At the transition-state theory on r2SCAN+rVV10 level, the reaction Hf(MeCp)2Me2 → Hf(MeCp)Me2* + MeCp* (Hf(MeCp)2Me2 = dimethylbis(methylcyclopentadienyl)hafnium) at a full inhibitor layer of butanethiol (bound by BuSH → C4H9S* + ½ H2; 6.1 per nm²), less one molecule per cell, on W (110), bare (1.48 nm² slab cell, gas phase at 10 Pa) (remark: not checked against measurements; from a constrained structure, not a true saddle; the inhibitors move aside, over an unknown barrier; the reference layer relaxed to a lower form; with estimated vibrations) shows a log10 of the prefactor of the reaction from the adsorbed state in s⁻¹ (250 °C) of 11.3 and a log10 of the rate constant of the reaction from the adsorbed state in s⁻¹ (250 °C) of -47.3.